r²SCAN gives an O atom (bonded to 2 Ga and 1 Zn; 3.29 Å from the defect) at an O vacancy holding one H (charge -1; as H on metal; the missing O was bonded to 1 Ga and 2 Zn; nearest metals Zn at 1.9 Å, Ga at 2.0 Å, Zn at 2.1 Å, Ga at 2.6 Å and Zn at 2.9 Å) in amorphous InGaZnO4 (remark: such values missed their lab check; a learned potential made the glass; metals trap two of the electrons, and in HSE06 such forms are almost never as stable as charge +1; includes a lasting rearrangement of the glass) a ¹⁷O NMR quadrupolar coupling parameter C_Q of 4.95 MHz and an EFG tensor asymmetry of 0.89.

r²SCAN gives the MnP-type NiSi(010) / NaCl-type TiN(111) (7 atomic planes, Ti-terminated) / MnP-type NiSi(010) junction (stack listed bottom to top, 4:15:4 surface unit cells, maximum strain 3.7%, twist between close-packed rows of successive crystals 5° then 5°) (remark: an idealized interface) an out-of-plane separation Δz between the adjoining surfaces of TiN and the upper NiSi of 2.16 Å, a closest N-Si approach between the TiN and the upper NiSi of 3.27 Å, a closest N-Ni approach between the TiN and the upper NiSi of 3.16 Å, a closest Ti-Si approach between the TiN and the upper NiSi of 2.50 Å and a closest Ti-Ni approach between the TiN and the upper NiSi of 2.49 Å.

ωB97M-V/SMD//B3LYP-D4 with 12 explicit outer waters gives the dissociation of [BF(OH)₃]⁻ into [BOF(OH)₂]²⁻ and H⁺ in water (remark: this method missed its lab check; the method's mean absolute error on like measurements is 1.6 log units) a dissociation constant (pKa, 25 °C) of 17.4 and a standard molar Gibbs energy of reaction at 25 °C of 99.5 kJ mol⁻¹.

BEEF-vdW on rescaled rev-vdW-DF2 geometries predicts that Ge in place of one Si atom in the top plane of the Si/Ti-terminated C54-TiSi2(131) surface (axes a < b < c) (remark: the same calculation in rev-vdW-DF2 missed its lab check on pure metals) has a Ge_Si defect formation energy with chemical potentials from solid Ge and solid Si of -0.16 eV and an energy of segregation from the corresponding site 4.6 Å deep to this site (negative if favorable) of -0.54 eV.

HSE06 on r²SCAN+rVV10 geometries predicts that HfO₂ (polar orthorhombic Pca2₁) doped with Sr on 3.12% of the cation sublattice and charge-balanced by vacancies on 1.56% of O sites (ε = 0% (biaxial), (111) film, Hf₃₁SrO₆₃ SQS supercell, uniform P reversal, spacer and polar layers trading places) (remark: another path to the same state is lower) has a computed band gap Eg (at the transition state) of 5.36 eV.

r²SCAN+rVV10 predicts that a T-phase (P4mm) PbTiO₃ (001) layer between two grounded Ir (001) contacts (17 cation planes thick, ending in PbO, fcc Ir strained to fit the film, abrupt single-domain model) (remark: not checked against measurements) has an internal electric field along the film normal (positive along the polarization) of 0.6 MV/cm.

HISS gives a substitutional manganese impurity at the zinc site in wurtzite zinc monoxide in P6₃mc (total spin moment of 3 μB in the +2 charge state and 4 μB in the +1 charge state) (remark: such values missed their lab check) a ħω_eff, charge state q = +2, along the +2/+1 configuration coordinate of 49 meV, a reorganisation energy λ for q = +1, starting at the q = +2 equilibrium geometry of 1.41 eV, a Huang–Rhys factor S for relaxation in charge state +1 from the geometry of charge state +2 of 28, a ħω_eff, charge state q = +1, along the +2/+1 configuration coordinate of 48 meV and an emission FWHM at 0 K for electron capture in charge state +2 of 0.68 eV.

HISS gives Cl occupying the oxygen site in a-In₂O₃ (O site with In nearest neighbors at 2.10, 2.18, 2.21 and 2.22 Å before doping, EC − EF = 0, energies referred to ½Cl₂ and ½O₂) (remark: a learned potential made the glass; not checked against measurements; one site in one model) a charged-state formation energy (q = +1) of 1.62 eV.

r²SCAN+rVV10 predicts that wurtzite Al₀.₇₅Sc₀.₂₅N doped with Be on 6.25% of cation sites and charge-compensated by vacancies on 2.08% of the N sites (0 GPa, Al₃₃Sc₁₂Be₃N₄₇ quasirandom supercell, single configuration) has a mean Born effective charge of Al, ⊥ c of 2.57 e, a mean c-axis Born effective charge of Al of 2.72 e, a mean Born effective charge of Sc, ⊥ c of 2.98 e, a mean c-axis Born effective charge of Sc of 3.19 e, a mean Born effective charge of Be, ⊥ c of 1.87 e and a mean c-axis Born effective charge of Be of 1.67 e.

RPBE predicts that the Σ31 (7-32)[11-2] symmetric tilt grain boundary in CsCl-type IrAl (remark: not checked against measurements) has a specific grain boundary energy of 1.333 J/m2.

HSE predicts that a substitutional platinum impurity at the germanium site in zinc blende GeSi has a shortest Pt–Si bond length, q = -2 of 2.28 Å and an off-centre displacement of the Pt atom at charge -2 of 0.12 Å.

r²SCAN+rVV10 predicts that non-polar orthorhombic (Pbcn) HfO2 with Ce on 6.25% of the cation sites, with the dopants filling adjacent cation planes in turn, normal to the polar phase's b axis (variable-cell relaxation to zero stress, Hf₃₀Ce₂O₆₄ supercell) has an effective CN of Ce of 5.8, a mean interatomic distance from Ce to its bonded neighbors of 2.233 Å, an effective CN of Hf of 5.8, a mean interatomic distance from Hf to its bonded neighbors of 2.083 Å, an effective CN of O of 2.9 and a mean interatomic distance from O to its bonded neighbors of 2.089 Å.

transition-state theory on rev-vdW-DF2//r²SCAN+rVV10 gives the reaction Mo(CO)6 → MoC6O6(NH2)* (in which the surface's Si-N bond parts, with what it took from the surface in brackets) at a full inhibitor layer of HCOOH (bound by HCOOH + NH2* → CHO2* + NH3; 4.3 per nm²), less one molecule per cell, on amorphous Si₃N₄, surface groups: 4.3 NH₂/nm² + 4.3 NH/nm² (supercell area 1.16 nm², p_gas = 10 Pa) (remark: not checked against measurements; an unconfirmed saddle; its edge-sharing tetrahedra may be unusually reactive; one patch of a glass that a learned potential made; the slab has a lower form; with estimated vibrations) a log10 of the net rate per site in s⁻¹ at 150 °C, ignoring competing reactions of -12.1, a log10 of the net rate per site in s⁻¹ at 250 °C, ignoring competing reactions of -10.2 and a log10 of the net rate per site in s⁻¹ at 350 °C, ignoring competing reactions of -9.0.

HSE predicts that interstitial Mo in monoclinic HfO2 in P21/c (net spin 0 μB at charge 0 and 1 μB at charge -1, in a metastable form at charge 0) (remark: a lower electronic state was found; such values missed their lab check) has a reorganisation energy λ for q = 0, starting at the q = -1 equilibrium geometry of 1.06 eV, a Huang–Rhys factor S for relaxation in charge state 0 from the geometry of charge state -1 of 35, a ħω_eff, charge state q = 0, along the 0/-1 configuration coordinate of 24 meV, a reorganisation energy λ for q = -1, starting at the q = 0 equilibrium geometry of 1.20 eV, a Huang–Rhys factor S for relaxation in charge state -1 from the geometry of charge state 0 of 48 and a ħω_eff, charge state q = -1, along the 0/-1 configuration coordinate of 20 meV.

HSE06 on r²SCAN geometries gives an O vacancy holding one H (charge 0; as H on metal; the missing O was bonded to 1 In and 2 Zn; nearest metals Zn at 1.8 Å, Zn at 2.2 Å, Zn at 2.8 Å, In at 3.0 Å and Zn at 3.3 Å) in In-Ga-Zn oxide (amorphous, 1:1:2 metal atomic ratio) (remark: not checked against measurements; a learned potential made the glass; it may ionize in a larger cell; this form is never the stable one in HSE06) a standard deviation of the full EPR spectrum due to In, Ga and H hyperfine splittings of 295.5 mT, a residual In, Ga and H hyperfine-induced ESR width without the dominant nucleus (SD of the full spectrum about its centre) of 112.0 mT and a spin participation number divided by the number of atoms in the cell (N ≈ 160) of 0.048.

HISS gives a substitutional potassium impurity at the gallium site in wurtzite gallium mononitride in P6₃mc (total spin moment of 0 μB in the +2 charge state and 1 μB in the +1 charge state) (remark: the spin is unsure; may be a broken-symmetry spin state; such values missed their lab check) a reorganisation energy λ for q = +2, starting at the q = +1 equilibrium geometry of 0.75 eV, a Huang–Rhys factor S for relaxation in charge state +2 from the geometry of charge state +1 of 22, a ħω_eff, charge state q = +2, along the +2/+1 configuration coordinate of 30 meV, a reorganisation energy λ for q = +1, starting at the q = +2 equilibrium geometry of 0.77 eV, a Huang–Rhys factor S for relaxation in charge state +1 from the geometry of charge state +2 of 21 and a ħω_eff, charge state q = +1, along the +2/+1 configuration coordinate of 32 meV.

PBE0-D3(BJ)//ωB97X-D3(BJ) predicts that the gas-phase electron-impact dissociative ionization CH₃CHFCH₃ + e⁻ → CH₃CHFCH₂⁺ (rearranged) + H + 2e⁻ (parent molecule: 2-fluoropropane) has a thermochemical threshold at 0 K of 11.03 eV.

PBEsol on r²SCAN geometries predicts that vacancy-mediated gold diffusion in RuAl (ruthenium monoaluminide) in Pm3̄m (replacing ruthenium, paired with a vacancy on the Ru sublattice, rich limits from elemental solids or vacancy formation energy falling to zero, secondary compounds ignored) (remark: the same calculation in r2SCAN missed its lab check; an upper bound; diffusion in real samples may be far faster) has an activation energy of diffusion with equilibrium vacancies, Ru-rich of 4.13 eV and an activation energy of diffusion with equilibrium vacancies, Al-rich of 2.87 eV.

r²SCAN gives a Zn atom (bonded to 4 O; 2.49 Å from the defect) at interstitial H (charge +1; as a hydroxyl; nearest metals Zn at 2.5 Å, Zn at 2.5 Å, Zn at 2.7 Å, Zn at 2.9 Å and Zn at 3.2 Å) in a-Ga-Zn-O (cation ratio Ga:Zn = 1:2) (remark: such values missed their lab check; a learned potential made the glass; includes a lasting rearrangement of the glass) a ⁶⁷Zn C_Q of -30.6 MHz and an EFG tensor asymmetry of 0.57.

rev-vdW-DF2 gives an ordered monolayer of the carboxylic acid C13H26O2 (R-COOH → RCOO* + ½ H2, R = dodecyl) on bare Mo(110) (4.77 molecules per nm², 1 per cell) (remark: this kind of calculation missed its lab check; a carboxylate has bent over, and binds through its carbon too) a z_max(molecules) − z_max(uncoated surface), excluding H atoms of 14.4 Å.

B2GP-PLYP-D3(BJ)//ωB97X-D3(BJ) gives gaseous Nb(NH2)5 (name: pentaamidoniobium) (remark: not checked against measurements) an adiabatic ionization energy of 7.50 eV, an EA (adiabatic) of 0.56 eV and an anion vertical detachment energy of 1.07 eV.

r²SCAN gives cleavage fracture on (110) planes in PbS (lead sulphide) in Fm3̄m (separated between two adjacent mixed Pb–S layers, originally 2.11 Å apart) (remark: on a k-mesh that may miss the band edges) a computed Eg (rigid opening δ = 1.05 Å) of 0.73 eV, a computed Eg (rigid opening δ = 1.4 Å) of 0.74 eV, a computed Eg (rigid opening δ = 1.9 Å) of 0.75 eV, a computed Eg (rigid opening δ = 2.6 Å) of 0.74 eV and a computed Eg (rigid opening δ = 3.6 Å) of 0.74 eV.

optB88-vdW//rev-vdW-DF2 gives the reaction MeCpH* → (MeCp)* + H* on Sc/Si-terminated ScSi(010) (axes c < a < b) (MeCpH: 1-methylcyclopentadiene) (remark: the same calculation in rev-vdW-DF2 missed its lab check) an activation energy from the adsorbed reactant of 0.25 eV and a transition-state energy relative to the gas-phase reactant of -1.32 eV.

PBEsol ΔSCF on HSE06 geometries gives a Zn atom (bonded to 4 O at 1.94 to 2.19 Å; 5.4 Å into the amorphous InGaZnO4 from the interface) in a stack of amorphous InGaZnO₄ capped with amorphous SiO₂ (model no. 2) (remark: atoms' shifts narrowly missed their lab check; one small model of the interface) a Zn 2p chemical shift from the average binding energy in the bulk-like region of the amorphous InGaZnO₄ of 0.59 eV, an initial-state (IS) term of the Zn 2p core-level shift (CLS) with the mean line inside the amorphous InGaZnO₄ taken as zero of 0.53 eV and a Zn 2p final-state shift vs. the mean BE inside the a-InGaZnO₄ layer of 0.06 eV.

r²SCAN-D4//ωB97X-D3(BJ) gives the gas-phase dissociation RhCp(CO)(CNMe) → Rh(CO)(CNMe) + Cp (CNMe: methyl isocyanide) (remark: not checked against measurements) a bond dissociation energy (BDE) at 0 K of 3.65 eV.

HSE06-D3(BJ)//r²SCAN+rVV10 predicts that the etch step (*O)SiF3 + HF(g) → *OH + SiF4(g) (HF breaking the last Si-O back bond, with a neighbouring group of the surface as the proton's relay; once the site has reacted with 1 HF) on α-quartz SiO₂(0001) with 9.7 Q2 silanols (OH groups) per nm² (A = 1.44 nm² per surface cell) (remark: r2SCAN+rVV10 missed its lab check on barriers; a higher saddle may lie on the way) has an activation energy Ea, referenced to the adsorbed state of 1.15 eV, a transition-state energy relative to the separated reactants of 0.59 eV and an Ea,rev (from the adsorbed products) of 1.18 eV.

PBE0-D3(BJ)//ωB97X-D3(BJ) predicts that the gas-phase silylation reaction TiI₄ + Si₂H₆ → Ti(SiH₃)I₃ + SiH₃I (remark: not checked against measurements) has a ΔH of reaction at 298 K of 79.9 kJ mol⁻¹.

r²SCAN gives heavily Bi-doped Si₃Ge (P-4m2) with 0.694% substitution on the Si sublattice (2.5×10²⁰ cm⁻³) (ordered alloy, periodic array of neutral dopants, site beside 2 Si and 2 Ge, at the undoped r2SCAN lattice, site symmetry mm2, no spin-orbit coupling) (remark: the same calculation in HSE06 missed its lab check; another form is close in energy, and other methods may prefer it) an optical effective mass along the c axis (undoped host, rigid bands, same electron concentration) of 0.328 m_0 and a free-carrier optical mass for light polarized perpendicular to c (rigid-band host, equal electron concentration) of 0.521 m_0.

r²SCAN gives interfacial In at coincident Cu(111)/Ru(0001) (substituting on the most open Cu site, one solute atom per 0.72 nm², matched at 13:12 surface cells, rotated by 16.1°, Ru strained by -2.7% and -2.7%) (remark: not checked against measurements; an idealized interface, with no sites tried inside the Ru) a segregation energy from substitutional solution in bulk copper (negative when the solute is bound) of -0.18 eV.

r²SCAN gives an O atom (bonded to 3 Ga; 3.47 Å from the defect) at an O vacancy holding two H (charge +2; as one H on metal and a hydroxyl; the missing O was bonded to 4 Ga; nearest metals Ga at 1.8 Å, Ga at 2.0 Å, Ga at 2.2 Å, Ga at 2.2 Å and Ga at 3.3 Å) in a-In-Ga-O (cation ratio In:Ga = 1:2) (remark: not checked against measurements; a learned potential made the glass; without the cell's charged background, about 0.2 eV higher per unit of positive charge; with the core hole its sign may differ) an initial-state ΔBE(O 1s) vs. the O mean in the defect-free film of 0.82 eV and an initial-state ΔBE(O 1s) vs. the same atom without the defect of 0.23 eV.

r²SCAN+rVV10 predicts that the reaction BH3(g) → BH2* + H* (dissociative adsorption) at the two atoms of one dimer (bare Ge and bare Ge) on otherwise Cl-covered Ge(001)-2×1 (2.56 nm² cell) (remark: this method missed its lab check on barriers; other bonds change too) has a barrier for the reverse reaction of 0.28 eV.

CCSD(T)//ωB97X-D3(BJ) gives the reaction IrO₂Br₂(g) + e⁻ → IrO₂Br⁻(g) + Br(g) (remark: not checked against measurements; some of this molecule's thresholds have a large triples correction) a thermochemical threshold at 0 K of -1.78 eV.